Ga<sub>2</sub>Ge<sub>2</sub>O<sub>7</sub> (space group C2/m) by HSE06 => calculated band gap 4.47 eV
MoNb<sub>5</sub>(110) slab (space group P4/mmm), d<sub>slab</sub> = 6.9 Å by r2SCAN+SOC => work function 4.61 eV
VSc<sub>2</sub>MgO<sub>6</sub> (space group P1), neutral vanadium self-interstitial, calculated in a cell of 30 atoms by PBEsol0 => calculated widest gap near the Fermi level 3.310 eV, calculated gap between filled and empty levels 3.310 eV, net spin moment of the cell 6 μB, largest spin moment on one atom 1.599 μB
Fe2P-type Pd<sub>2</sub>Ge by optB86b-vdW (remark: doubtful: it includes the strain energy of another functional's geometry) => formation energy -0.53 eV/atom
AuV<sub>4</sub>SiC<sub>2</sub>(11-20) slab (space group P-6m2), d<sub>slab</sub> = 4.4 Å by HSE06 (remark: doubtful: it includes the strain energy of another functional's geometry) => surface energy 2.46 J/m2
CaCs<sub>2</sub>ClI<sub>3</sub>(010) slab (space group Immm), d<sub>slab</sub> = 9.1 Å by HSE06 => electron affinity 1.52 eV
Ga<sub>2</sub>TiMg (space group P4/mmm), tin incorporated on the magnesium sublattice, substituted fraction x = 1/8 by r2SCAN+D3(BJ)-ATM (remark: doubtful: it includes the strain energy of another functional's geometry) => substitution energy 0.96 eV
TaBa<sub>2</sub>RbO<sub>5</sub>(100) slab (space group Immm), d<sub>slab</sub> = 8.1 Å by LDA => electron affinity 0.65 eV
ZrTe3 (space group P21/m), Br substituting for Te (site 3 of 3), 1 in 24 by HSE06+D3(BJ) (remark: doubtful) => density of states within about 0.4 eV of the Fermi level 0.199 states/eV per atom
Cu<sub>4</sub>Au<sub>5</sub>Ge(110) slab (space group P4/mmm), d<sub>slab</sub> = 8.8 Å by PBEsol => work function 5.00 eV
VPd (space group P4/nmm), (001) surface, 5.9 Å film by LDA => work function 5.00 eV
NiAs-type NiTe (space group P6<sub>3</sub>/mmc) by PBEsol => bulk modulus 119 GPa; vs experimental value: bulk modulus = 103 GPa
PtBi2Se (space group R-3m) by r2SCAN => density of states within about 0.2 eV of the Fermi level 0.484 states/eV per atom, mean Fermi velocity 9.368 10⁵ m/s
Zn<sub>2</sub>PdTi(110) slab (space group F-43m), d<sub>slab</sub> = 8.6 Å by PBEsol => work function 4.40 eV
Ca4MgTe4S (space group Immm) by PBEsol (remark: doubtful: the cell and its end members may not have kept one structure) => energy of mixing from Ca4MgS5 and Ca4MgTe5 in the Immm structure 32.82 meV/atom
BaScAuTe3 (space group P21/m) by r2SCAN+SOC (remark: doubtful: the gap is so narrow that the bands may be inverted) => hole mass (harmonic mean over directions) 0.296 m_e
SbSeCl, free-standing 2D crystal by LDA => electron affinity 5.06 eV
ZnRhSr<sub>2</sub> (space group R3m), neutral zinc vacancy defect, 28-atom cell, chemical potentials of the pure elements by r2SCAN+SOC => formation energy 1.49 eV
In2Te (space group C2/m), (010) surface, 10.9 Å film by MACE-MPA-0 (machine-learned potential) (remark: doubtful) => surface energy 0.24 J/m2
Ga<sub>2</sub>Ru(001) slab (space group Fddd), d<sub>slab</sub> = 8.7 Å by MACE-MPA-0 (machine-learned potential) => surface energy 1.29 J/m2
VNa<sub>2</sub>KO<sub>4</sub>(100) slab (space group I-42m), d<sub>slab</sub> = 8.6 Å by HSE06 => ionization energy 7.11 eV
Al<sub>5</sub>CuRu<sub>4</sub>(110) slab (space group P4/m), d<sub>slab</sub> = 9.3 Å by r2SCAN+SOC (remark: doubtful: it includes the strain energy of another functional's geometry) => surface energy 3.15 J/m2
La5AuSn2 (space group Pbam), (010) surface, 12.8 Å film by r2SCAN => work function 2.38 eV
Nb<sub>2</sub>Ta<sub>5</sub>(101) slab (space group I4/mmm), d<sub>slab</sub> = 9.7 Å by SevenNet-l3i5 (machine-learned potential) => surface energy 2.29 J/m2
Al<sub>3</sub>GaIn<sub>2</sub>As<sub>6</sub> (space group P3m1), tin incorporated on the indium sublattice (site 2 of 2), substituted fraction x = 1/8 by HSE06 => calculated gap between filled and empty levels 0.000 eV
NiLaAs<sub>2</sub>(100) slab (space group P4/nmm), d<sub>slab</sub> = 4.0 Å by HSE06 => calculated band gap 0.00 eV
NaO(11-20) slab (space group P6<sub>3</sub>/mmc), d<sub>slab</sub> = 9.2 Å by TASK => ionization energy 2.86 eV
Al<sub>7</sub>As<sub>2</sub>Sb<sub>5</sub> (space group P1), neutral antisite antimony on the aluminum sublattice (site 7 of 7), calculated in a cell of 42 atoms by HSE06 => calculated widest gap near the Fermi level 0.419 eV, calculated gap between filled and empty levels 0.073 eV, net spin moment of the cell 0.000 μB, largest spin moment on one atom 0.000 μB
RhNbBaAs<sub>2</sub>(100) slab (space group I-4m2), d<sub>slab</sub> = 10.2 Å by WC => work function 3.41 eV
Mg<sub>7</sub>Sb (space group Fm-3m), manganese incorporated on the magnesium sublattice (next to 12 Mg), substituted fraction x = 1/28 by r2SCAN => substitution energy 0.27 eV
Ga<sub>4</sub>NPAs<sub>2</sub>(100) slab (space group I-42m), d<sub>slab</sub> = 5.3 Å by r2SCAN => surface energy 1.10 J/m2
CaLa2Cu2O6 (space group I4/mmm), (101) surface, 11.1 Å film by r2SCAN => mean distance to the nearest neighbour 2.102 Å, distance between the film's outermost nuclei 10.66 Å, shortest distance between two atoms 1.879 Å